Crystal, Space group, System, Theory, Remark, Result, measured
As5B2In4P, P1, -, PET-OMAD-S (machine-learned potential), -, bulk modulus 71 GPa, -
ScGaO3, R3c, -, GGA-PBE, -, volume per atom 11.0 Å³ per atom, -
NbSe4W, P-6m2, "vanadium on the W site, sublattice concentration 1/4", PBE+D3(BJ), doubtful, average DOS within approximately ±0.4 eV of the Fermi level 0.526 states/eV per atom, -
GeSi3Ti2, C2, "(100) surface, t_film = 6.3 Å", RPBE, doubtful: it includes the strain energy of another functional's geometry, surface energy σ 1.63 J m⁻², -
Cu2O, Pn-3m, "(111) surface, 9.8 Å film", revPBE, -, calculated band gap 0.58 eV, "bulk Cu2O (cuprite, Pn-3m): band gap = 2.2 eV"
Pb4S2SeTe, C2/m, -, PW91, doubtful, directionally averaged hole effective mass (harmonic mean) 0.127 m_e, -
Bi5SbSeTe8, Cm, -, MACE-MPA-0+D3(BJ) (machine-learned potential), -, bulk modulus 37 GPa, -
corundum-type In2O3, -, "(0001) surface, t_film = 7.4 Å", r²SCAN, -, ionization energy 6.73 eV, In2O3 (Ia-3): ionisation energy = 8.15 eV